compound  space group  system  method  remark  result
W2Mo2GeSi7  P4mm  neutral W vacancy (next to 4 Ge and 6 Si), 48-atom cell, from the pure elements  r²SCAN  -  E_form 3.19 eV
La3IrSn3Ge2  P-62m  (10-10) facet, 13.2-Å-thick slab  mBEEF  doubtful: it includes the strain energy of another functional's geometry  E_surf 0.53 J/m²
SrAg2InGa  Imm2  -  vdW-DF-C09  -  average DOS within approximately ±0.2 eV of the Fermi level 0.469 states/eV per atom
Ti2Mo3  R-3m  (11-20) facet, 13.2-Å-thick slab  GGA-PBEsol  -  average DOS within approximately ±0.2 eV of the Fermi level 1.018 states/eV per atom